Simulation summary

r²SCAN gives Cu substituting for Al at the coincidence interface of RuAl(110) with Ta-terminated WC-type TaN(0001) (one solute atom per 1.51 nm², matched at 6:10 surface cells, rotated by 24.7°, TaN strained by 1.6% and -0.5%) (remark: this method missed its lab check; an idealized interface, with no sites tried inside the TaN; the host has moments that may be an artifact; its electronic state is unsure; may not be fully relaxed; the conductor would break within itself first) a solute-induced change in the work of separation per solute atom in the Rice-Wang model, solute on the RuAl side after fracture (negative = embrittling) of 0.20 eV and a shift in the work of separation per unit interface area due to segregation, for cleavage leaving the solute on RuAl of 0.02 J/m².